First-principles data

formula & space group & system & theory & remark & result & experiment \\
\hline
OSc$_{4}$Zr(001) & C2/c & terminated by half a plane of Zr, with Sc beneath & DFT (r2SCAN) & - & change in distance of the outermost Zr atoms from the slab midplane on relaxation -0.71 Å & - \\
Ca0.5Bi1.5Ru2O7 & Fd-3m & random alloy & DFT (r2SCAN) & - & average sphere-integrated spin moment magnitude per Ru atom 1.08 μ_B & - \\
kiddcreekite (Cu$_{6}$S$_{8}$SnW) & - & antimony substitutional on tin, defect formation energy minimized over growth conditions & r²SCAN with HSE06 band edges & - & defect formation energy at the valence band maximum (q = +1) -0.63 eV; defect formation energy at the valence band maximum (q = 0) 0.36 eV; defect formation energy at the valence band maximum (q = -1) 1.77 eV & - \\
CrMoO$_{6}$Ti(110) & P4$_{2}$nm & terminated by 3 O, with Cr$_{2}$Ti$_{2}$Mo$_{2}$O$_{6}$ beneath & r²SCAN+U & - & surface energy σ 0.92 J/m^2 & - \\
monoclinic 6H-perovskite Ba$_{3}$CaIr$_{2}$O$_{9}$(130) & - & terminated by 3 O, with Ba$_{3}$CaIr$_{2}$O$_{3}$ beneath & DFT (r2SCAN) & - & local magnetic moment of the topmost Ir atoms 0.48 μ_B & - \\
Au$_{2}$F$_{8}$Ni & C2 & - & r²SCAN+U+rVV10 & - & calculated single-layer band gap 2.54 eV; calculated lowest single-layer direct bandgap 2.61 eV; calculated monolayer band gap with spin-orbit coupling 2.44 eV & - \\
tetragonal zircon BiVO4 & I41/amd & - & DFT (r2SCAN) & - & distance to the convex hull 0.0 meV per atom; energy of cohesion 5.17 eV per atom; volumetric mass density 6.26 g/cm3; formation energy with SOC -2.019 eV per atom & density = 6.25 g/cm³ (dreyerite, X-ray) \\
WOF4 & I4 & O vacancy & DD-RSH-CAM & further charges may be stable & (+1/+2) defect level above the top of the valence band 5.00 eV; (+1/+2) defect level below the bottom of the conduction band 4.04 eV; (0/+1) defect level above the top of the valence band 7.92 eV; (0/+1) defect level below the bottom of the conduction band 1.12 eV & - \\
scheelite-type calcium tungsten oxide(001) & - & terminated by 2 O, with CaW beneath, from the bulk band edges & DFT (r2SCAN) & - & ionisation energy 7.93 eV & - \\
CaPd4Ag & F-43m & (111) surface, ending in half a plane of Ag over 3 Pd & DFT (r2SCAN) & - & electron work function 4.79 eV & - \\
CuS$_{4}$Ta$_{2}$ & P3m1 & - & r²SCAN+rVV10 & - & calculated single-layer band gap 0.00 eV & - \\
orthorhombic dicobalt phosphide(100) & - & Co-terminated, with Co, P, P, Co, Co and Co beneath & DFT (r2SCAN) & - & local magnetic moment of the topmost Co atoms 1.37 μ_B & - \\
cubic lutetia & - & native lutetium interstitial & r²SCAN with HSE06 band edges & further charges may be stable & (+2/+3) defect level above the top of the valence band 3.80 eV; (+2/+3) defect level below the bottom of the conduction band 1.56 eV; (+1/+2) defect level above the top of the valence band 4.42 eV; (+1/+2) defect level below the bottom of the conduction band 0.94 eV; (0/+1) defect level above the top of the valence band 5.32 eV; (0/+1) defect level below the bottom of the conduction band 0.04 eV & - \\
orthorhombic BeSiN2 & Pna21 & interstitial N, in the growth that favours it most & r²SCAN with HSE06 band edges & - & defect formation energy with E$_{F}$ halfway between the VBM and CBM 6.84 eV & - \\
ZnO (zinc(II) oxide) & - & zinc divacancy & DFT (r2SCAN) & the host may rearrange around v_Zn–v_Zn(-1) & (−3/−1) defect level above the top of the valence band 0.69 eV & - \\
O$_{8}$Ti$_{3}$Zn$_{2}$ & P4$_{3}$32 & zinc interstitial migration, ion charge: 2, path: the easiest & r²SCAN on a learned potential's paths & - & migration energy barrier 2.09 eV & - \\
BBa$_{2}$FN$_{2}$ & Pnma & potassium substitutional on barium, Wyck. 4c, x/a = 0.18, y/b = 0.25, z/c = 0.51 & r²SCAN with HSE06 band edges & further charges may be stable & 0–0 transition energy for electron capture starting from charge state 0 2.94 eV; relaxation energy for electron capture in charge state 0 0.63 eV; mean phonon energy ħω for electron capture at q = 0 46 meV; lower bound on the Huang–Rhys factor S for electron capture in charge state 0 13.6; classical barrier for electron capture by multiphonon emission at a center of charge 0 2.14 eV; PL peak position for radiative electron capture by the 0 charge state 2.32 eV & - \\
V$_{4}$Zn$_{5}$(110) & I4/mmm & terminated by half a plane of Zn, with V$_{2}$Zn beneath & DFT (r2SCAN) & - & local magnetic moment of the topmost V atoms 1.09 μ_B & - \\
O$_{9}$TiV$_{3}$(110) & C2/c & O-terminated, with V beneath & DFT (r2SCAN) & - & electron work function 5.18 eV & - \\
PbSnTe$_{2}$ & P4/mmm & neutral tellurium vacancy, 1b lattice site, (x, y, z) = (0, 0, 0.5), Te-rich chemical potential limit & r²SCAN+rVV10 & - & E$_{f}$ (unrelaxed) 2.59 eV; ΔM$_{net}$ 0.0 μ_B & - \\
CaMg3(CO3)4 & R32 & Al on Mg's site & r²SCAN with HSE06 band edges & - & 0–0 transition energy for hole capture starting from charge state 0 5.59 eV; relaxation energy for hole capture in charge state 0 2.47 eV; mean phonon energy E$_{ph}$ for capture of a hole by the 0 charge state 101 meV; lower bound on the electron–phonon coupling strength (Huang–Rhys S) for hole capture at defect charge 0 24.6; classical barrier ΔE$_{b}$ for non-radiative hole capture in the 0 charge state 0.98 eV; emission peak energy for radiative hole capture in charge state 0 3.11 eV & - \\
schafarzikite-type MgO$_{4}$Sb$_{2}$ & - & neutral antimony vacancy, Sb-rich chemical potentials & DFT (r2SCAN) & - & defect formation energy 6.15 eV & - \\
Ir$_{3}$La$_{2}$Mn(01$\bar{1}$2) & R$\bar{3}$m & MnIr-terminated, with La beneath & DFT (r2SCAN) & - & electron work function 3.73 eV & - \\
Na2Te2O5 & C2/c & interstitial Na & r²SCAN with HSE06 band edges & further charges may be stable & 0–0 transition energy for hole capture starting from charge state 0 2.62 eV; relaxation energy for hole capture in charge state 0 1.73 eV; mean phonon energy E$_{ph}$ for capture of a hole by the 0 charge state 39 meV; lower bound on the electron–phonon coupling strength (Huang–Rhys S) for hole capture at defect charge 0 44.8; classical barrier ΔE$_{b}$ for non-radiative hole capture in the 0 charge state 0.12 eV; emission peak energy for radiative hole capture in charge state 0 0.89 eV & - \\
B-niobium(V) oxide & C2/c & oxygen vacancy hopping, ion charge: -2, path: the easiest & r²SCAN on a learned potential's paths & - & migration energy barrier 1.27 eV & - \\
Cr$_{2}$O$_{8}$SnTe(112) & Cmmm & terminated by 4 O, with Cr$_{2}$SnTe beneath & r²SCAN+U & - & energy of filled surface states above the top of the valence band 0.47 eV; surface LUMO depth below the bulk conduction band minimum 0.18 eV; mean in-plane tensile surface stress 1.6 N/m & - \\
β-tin monoselenide & Cmcm & fluorine substitutional on selenium & r²SCAN+rVV10 with HSE06 band edges & By its imaginary polar vibration the perfect crystal would distort at 0 K, and these numbers are for the undistorted form & (0/+1) defect level above the top of the valence band 0.48 eV; (0/+1) defect level below the bottom of the conduction band 0.00 eV & - \\
NiCoTe2 & Ibam & - & r²SCAN+rVV10 & - & nearest-neighbour bond length d(Ni–Te) 2.51 Å; nearest-neighbour bond length d(Co–Te) 2.52 Å & - \\
quadruple perovskite BiMn$_{7}$O$_{12}$ & Cm & - & DFT (r2SCAN) & - & magnetic moment per atom 1.40 Bohr magnetons per atom & - \\
O$_{8}$PdS$_{2}$(010) & C2/m & terminated by 2 O, with PdS$_{2}$O$_{4}$ beneath & r²SCAN+rVV10 & - & change in distance of the outermost O atoms from the slab midplane on relaxation 0.05 Å & - \\
rhombohedral bismuth iodide & - & native bismuth interstitial, in equilibrium with the competing phases the host would decompose into & r²SCAN+rVV10 with HSE06 band edges & further charges may be stable & defect formation energy with E$_{F}$ halfway between the VBM and CBM 0.82 eV & - \\
Ti8CN7 & Fm-3m & dilute Al solute & DFT (r2SCAN) & it replaces Ti; with a chemical potential of -2.24 eV for the replaced atom & enthalpy of dissolution of the solute from its elemental form -0.61 eV & - \\